crystal	functional	computed band gap [eV]	expt.
zincblende MgSe	HSE06	3.62	band gap = 4.0 eV (zincblende)